First-principles data

ordered WS<sub>1.5</sub>Te<sub>0.5</sub> (No. 156); DFT (LDA); hole mass (harmonic mean over directions): 0.779 m_e
SiBr<sub>4</sub> (No. 14), +1% biaxial strain in the (100) plane; DFT (LDA); hole mass (harmonic mean over directions): 2.172 m_e
K<sub>2</sub>PdCl<sub>4</sub> (No. 123), +1.2% biaxial strain in the (100) plane; DFT-PBEsol (remark: doubtful); hole mass (harmonic mean over directions): 2.775 m_e
ordered YTa<sub>0.5</sub>Nb<sub>0.5</sub>O<sub>4</sub> (No. 3), at 12 GPa; DFT-r2SCAN; hole mass (harmonic mean over directions): 1.836 m_e
HfSi<sub>2</sub>C<sub>3</sub> (No. 156); DFT (LDA); hole mass (harmonic mean over directions): 2.212 m_e
Ca<sub>2</sub>PbO<sub>4</sub> (No. 55); SCAN; hole mass (harmonic mean over directions): 1.808 m_e
Pb4SSeTe2 (C2/m); GLLB-SC (remark: doubtful); hole mass (harmonic mean over directions): 0.133 m_e
CsKHCl (No. 99), +1.2% uniaxial strain along [001]; DFT-r2SCAN (remark: doubtful); hole mass (harmonic mean over directions): 1.165 m_e
BaPbHf<sub>2</sub>O<sub>6</sub> (No. 123), -1% biaxial strain in the (001) plane; DFT-PBE (remark: doubtful); hole mass (harmonic mean over directions): 1.493 m_e
Hf<sub>3</sub>Si<sub>3</sub>N<sub>8</sub> (No. 44); DFT-PBE; hole mass (harmonic mean over directions): 0.657 m_e
MgSiN<sub>2</sub> (No. 160), +3% biaxial strain in the (0001) plane; rSCAN (remark: doubtful); hole mass (harmonic mean over directions): 0.948 m_e
scotlandite (PbSO<sub>3</sub>), +1.5% biaxial strain in the (010) plane; LAK; hole mass (harmonic mean over directions): 2.634 m_e
LaLi2InO4 (C2/m), at 10 GPa; DFT-PBEsol; hole mass (harmonic mean over directions): 0.940 m_e
CsRbTeI6 (F-43m), +4.5% uniaxial strain along [001], other dimensions held; DFT-PBEsol (remark: doubtful); hole mass (harmonic mean over directions): 0.755 m_e
WMo3Te8 (Imm2); r2SCAN+rVV10 (remark: doubtful); hole mass (harmonic mean over directions): 1.318 m_e
ordered ZnS<sub>0.75</sub>Te<sub>0.25</sub> (No. 8); DFT (LDA) (remark: doubtful); hole mass (harmonic mean over directions): 0.325 m_e
ordered MoS<sub>1.75</sub>Se<sub>0.25</sub> (No. 156), -0.5% biaxial strain in the (0001) plane; optB88-vdW; hole mass (harmonic mean over directions): 0.998 m_e
SrPbTi<sub>2</sub>O<sub>6</sub> (No. 123), -1.2% biaxial strain in the (001) plane; DFT-r2SCAN (remark: doubtful); hole mass (harmonic mean over directions): 0.827 m_e
SbTaO<sub>4</sub> (No. 65); DFT-PBE (remark: doubtful); hole mass (harmonic mean over directions): 1.427 m_e
B1 PbS, +2.4% uniaxial strain along [001], other dimensions held; rev-vdW-DF2; hole mass (harmonic mean over directions): 0.145 m_e [measured: unstrained PbS (Fm-3m): hole mass 0.1 m_e (approximate)]
InAl5N6 (P3m1); DFT-PBEsol; hole mass (harmonic mean over directions): 0.778 m_e
GaAl2Sb3 (Imm2), +2% uniaxial strain along [010], other dimensions held; DFT-PBE; hole mass (harmonic mean over directions): 0.094 m_e; energy relative to the unstrained cell: 3.249 meV/atom; uniaxial stress, positive in tension: 1.733 GPa
Mg<sub>3</sub>Pb<sub>3</sub>S<sub>5</sub>Se (No. 156); DFT-PBEsol; hole mass (harmonic mean over directions): 0.304 m_e
ordered MoSSe<sub>0.25</sub>Te<sub>0.75</sub> (No. 6), +0.5% biaxial strain in the (001) plane; PBE+D3(BJ); hole mass (harmonic mean over directions): 1.154 m_e; energy relative to the unstrained cell: 0.572 meV/atom; mean in-plane stress, positive in tension: 1.025 GPa